Simulation summary

Within r2SCAN+U, NiGaCrO4 (P4122, tetragonal) is found to have a me* (DOS) of 1.1 m_e, a conduction band effective density of states Nc at 300 K of 2.7e+19 per cm³, an E(next same-spin CB) − E(lowest CB) of 0.02 eV, a hole mass of 14 m_e, a density of states effective mass of holes of 20 m_e and an effective density of states in the valence band at 300 K of 2.3e+21 per cm³.
Tl-2234 (Tl-2234) was studied in r2SCAN meta-GGA, where its cell volume per atom equals 13.7 Å³/atom.
CaY2ScAs4 (P2/m, monoclinic) was studied in r2SCAN meta-GGA, where its avg. Bader charge (Ca) equals 1.40 e, its avg. Bader charge (Y) equals 1.81 e, its avg. Bader charge (Sc) equals 1.71 e and its avg. Bader charge (As) equals -1.68 e.
YSc2Sn (Cmcm, orthorhombic) was studied in r2SCAN meta-GGA, where its K0 equals 65 GPa.
β-HfNi3 was studied in r2SCAN meta-GGA, where its Hf 5d electron count per atom (filled states) equals 3.2, its band center ε_5d − EF of occupied Hf states equals -3.36 eV, its Ni 3d electron count per atom (filled states) equals 8.8 and its band center ε_3d − EF of occupied Ni states equals -2.29 eV.
Within r2SCAN meta-GGA, Ba6AgIn3 (P21/m, monoclinic) is found to have a Ba 5p electron count per atom (filled states) of 6.0, a band center ε_5p − EF of occupied Ba states of -14.48 eV, an Ag 4d electron count per atom (filled states) of 9.9, a band center ε_4d − EF of occupied Ag states of -4.85 eV, an In 5s electron count per atom (filled states) of 1.6 and a band center ε_5s − EF of occupied In states of -5.02 eV.
MgPd2CuH (P4/mmm, tetragonal) was studied in r2SCAN meta-GGA, where its wavelength of the dip in R(λ) equals 620 nm and its R at the reflectance dip equals 61 %.
Within r2SCAN+rVV10, C14H14Cl2N2OZn (P-1, triclinic) is found to have a distance to the convex hull of 194 meV atom⁻¹, a cohesive energy (E_coh) of 4.84 eV atom⁻¹ and a mass density of 1.69 g/cm^3.